DFT results

crystal, symmetry, theory, remark, result
orthorhombic ordered Mg0.75Hg0.25O, "Imm2, No. 44", MACE-MPA-0 (machine-learned potential), doubtful: the cell is unstable against strain in DFT, shear modulus (Hill average) 26.49 GPa; Young's modulus (Hill average) 73.07 GPa; Poisson's ratio (Hill average) 0.379; longitudinal speed of sound in a polycrystal 4.999 km/s; transverse speed of sound in a polycrystal 2.206 km/s; elastic Debye temperature 316.4 K
InGa2AlN2As2, Pm, PET-MAD-S 1.6 (machine-learned potential), -, shear modulus (Hill average) 43.19 GPa; Young's modulus (Hill average) 113.0 GPa; Poisson's ratio (Hill average) 0.308; Vickers hardness (empirical estimate) 6.521 GPa; longitudinal speed of sound in a polycrystal 5.330 km/s; transverse speed of sound in a polycrystal 2.806 km/s
trigonal NbWSeTe3, "P3m1, No. 156", rVV10, -, shear modulus (Hill average) 23.40 GPa; Young's modulus (Hill average) 58.85 GPa; elastic constant C11 115.1 GPa; elastic constant C12 29.97 GPa; elastic constant C13 15.25 GPa; elastic constant C33 49.03 GPa
orthorhombic Zn2AsN3, "Cmc2_1, No. 36", PET-OMAD-S (machine-learned potential), -, shear modulus (Hill average) 75.91 GPa; Young's modulus (Hill average) 196.4 GPa; Poisson's ratio (Hill average) 0.294; longitudinal speed of sound in a polycrystal 6.627 km/s; transverse speed of sound in a polycrystal 3.582 km/s; elastic Debye temperature 526.0 K
cubic scandium nickel platinum antimonide (Sc4Ni3PtSb4), "P-43m, No. 215", PET-OMAD-S (machine-learned potential), -, shear modulus (Hill average) 60.66 GPa; Young's modulus (Hill average) 153.4 GPa; highest zone-centre vibration of the computed cell 271.3 cm⁻¹; energy of mixing from ScPtSb and ScNiSb in the F-43m structure 9.438 meV/atom; Poisson's ratio (Hill average) 0.264; longitudinal speed of sound in a polycrystal 5.010 km/s
trigonal ordered Cd0.25Zn0.75S0.5Se0.5, "P3m1, No. 156", PET-OMAD-S (machine-learned potential), -, shear modulus (Hill average) 25.08 GPa; Young's modulus (Hill average) 66.57 GPa; elastic constant C11 97.92 GPa; elastic constant C12 48.85 GPa; elastic constant C13 41.25 GPa; elastic constant C33 119.7 GPa
tetragonal Ca2MgNBi, "P4/mmm, No. 123", optPBE-vdW, -, shear modulus (Hill average) 48.06 GPa; Young's modulus (Hill average) 113.8 GPa; elastic constant C11 118.4 GPa; elastic constant C12 17.16 GPa; elastic constant C13 38.96 GPa; elastic constant C33 115.5 GPa
Ni4AuGa3, P4/mmm, SevenNet-l3i5 (machine-learned potential), -, shear modulus (Hill average) 24.96 GPa; Young's modulus (Hill average) 71.04 GPa; elastic constant C11 185.1 GPa; elastic constant C12 132.1 GPa; elastic constant C13 145.3 GPa; elastic constant C33 171.0 GPa
tetragonal scandium aluminum phosphide (ScAl4P5), "I-4, No. 82", SevenNet-l3i5 (machine-learned potential), -, shear modulus (Hill average) 29.85 GPa; Young's modulus (Hill average) 80.00 GPa; elastic constant C11 114.5 GPa; elastic constant C12 62.33 GPa; elastic constant C13 70.97 GPa; elastic constant C33 112.3 GPa
cubic ordered Ta0.5Nb0.5V2, "F-43m, No. 216", MACE-MPA-0 (machine-learned potential), -, shear modulus (Hill average) 91.08 GPa; Young's modulus (Hill average) 238.0 GPa; elastic constant C11 323.1 GPa; elastic constant C12 146.4 GPa; elastic constant C44 92.93 GPa; Poisson's ratio (Hill average) 0.307
orthorhombic hafnium platinum silicide (HfPtSi), "Imm2, No. 44", PET-OMAD-S (machine-learned potential), -, shear modulus (Hill average) 86.65 GPa; Young's modulus (Hill average) 224.0 GPa; energy relative to the Pnma structure 35.87 meV/atom; Poisson's ratio (Hill average) 0.293; longitudinal speed of sound in a polycrystal 4.646 km/s; transverse speed of sound in a polycrystal 2.516 km/s
In4AlN2As3, R3m, SevenNet-l3i5 (machine-learned potential), -, shear modulus (Hill average) 21.11 GPa; Young's modulus (Hill average) 57.12 GPa; elastic constant C11 91.29 GPa; elastic constant C12 50.87 GPa; elastic constant C13 43.47 GPa; elastic constant C33 130.3 GPa
tetragonal SrCuSF, "P4/nmm, No. 129", r2SCAN meta-GGA, -, shear modulus (Hill average) 37.94 GPa; Young's modulus (Hill average) 97.34 GPa; elastic constant C11 143.4 GPa; elastic constant C12 34.12 GPa; elastic constant C13 53.44 GPa
Sr2Ru4SiGe3, Amm2, PET-OMat-S (machine-learned potential), -, shear modulus (Hill average) 52.98 GPa; Young's modulus (Hill average) 128.1 GPa; highest zone-centre vibration of the computed cell 380.7 cm⁻¹; energy of mixing from SrRu2Ge2 and SrRu2Si2 in the I4/mmm structure -2.052 meV/atom; Poisson's ratio (Hill average) 0.209; longitudinal speed of sound in a polycrystal 4.522 km/s
Hg2Zn3CdSe6, P1, PET-OMat-S (machine-learned potential), -, shear modulus (Hill average) 20.03 GPa; Young's modulus (Hill average) 52.79 GPa; highest zone-centre vibration of the computed cell 202.7 cm⁻¹; energy of mixing from HgZn2Se3 and HgCd2Se3 in the Cc structure 4.777 meV/atom; Poisson's ratio (Hill average) 0.318; longitudinal speed of sound in a polycrystal 3.508 km/s
rhombohedral silver strontium tin chloride (Ag2SrSnCl6), "R3, No. 146", PET-MAD-S 1.6 (machine-learned potential), -, shear modulus (Hill average) 5.42 GPa; Young's modulus (Hill average) 15.33 GPa; elastic constant C11 40.03 GPa; elastic constant C12 30.17 GPa; elastic constant C13 26.27 GPa; elastic constant C33 30.81 GPa
tetragonal Tl2GeCl5Br, "I4mm, No. 107", PET-OMAD-S (machine-learned potential), -, shear modulus (Hill average) 8.32 GPa; Young's modulus (Hill average) 21.68 GPa; elastic constant C11 31.66 GPa; elastic constant C12 9.73 GPa; elastic constant C13 14.14 GPa; elastic constant C33 25.32 GPa
rhombohedral intermetallic PtFe2Ni, "R-3m, No. 166", MACE-MPA-0 (machine-learned potential), -, shear modulus (Hill average) 69.95 GPa; Young's modulus (Hill average) 187.1 GPa; elastic constant C11 318.5 GPa; elastic constant C12 144.9 GPa; elastic constant C13 120.4 GPa; elastic constant C33 317.1 GPa
monoclinic sodium lithium niobium oxide (Na2LiNb3O6), "Cm, No. 8", MACE-MPA-0 (machine-learned potential), -, shear modulus (Hill average) 63.32 GPa; Young's modulus (Hill average) 162.1 GPa; highest zone-centre vibration of the computed cell 546.2 cm⁻¹; energy of mixing from LiNbO2 and NaNbO2 in the R3m structure 19.46 meV/atom; Poisson's ratio (Hill average) 0.280; longitudinal speed of sound in a polycrystal 6.245 km/s
orthorhombic ordered In0.2Al0.8P0.6As0.4, "Imm2, No. 44", GFN1-xTB (tight binding), -, shear modulus (Hill average) 29.95 GPa; Young's modulus (Hill average) 78.15 GPa; Poisson's ratio (Hill average) 0.305; Vickers hardness (empirical estimate) 4.522 GPa; longitudinal speed of sound in a polycrystal 5.544 km/s; transverse speed of sound in a polycrystal 2.938 km/s
tetragonal potassium magnesium phosphide (KMg4P3), "P4/mmm, No. 123", PET-MAD-S 1.6+D3(BJ) (machine-learned potential), -, shear modulus (Hill average) 18.14 GPa; Young's modulus (Hill average) 45.92 GPa; elastic constant C11 102.0 GPa; elastic constant C12 16.34 GPa; elastic constant C13 7.32 GPa; elastic constant C33 48.84 GPa
cubic Ba2AlNbO6 (barium aluminum niobate), "Fm-3m, No. 225", DFT (PBEsol), -, shear modulus (Hill average) 103.8 GPa; Young's modulus (Hill average) 259.5 GPa; elastic constant C11 274.1 GPa; elastic constant C12 122.7 GPa; elastic constant C44 128.2 GPa
rhombohedral InGa4N2As3, "R3m, No. 160", PET-OMat-S (machine-learned potential), -, shear modulus (Hill average) 38.04 GPa; Young's modulus (Hill average) 97.59 GPa; elastic constant C11 126.0 GPa; elastic constant C12 53.35 GPa; elastic constant C13 38.03 GPa; elastic constant C33 163.7 GPa
rhombohedral ordered ZnS0.4Se0.4Te0.2, "R3m, No. 160", DFT (PBEsol), -, shear modulus (Hill average) 29.20 GPa; Young's modulus (Hill average) 76.20 GPa; elastic constant C11 106.6 GPa; elastic constant C12 48.03 GPa; elastic constant C13 38.20 GPa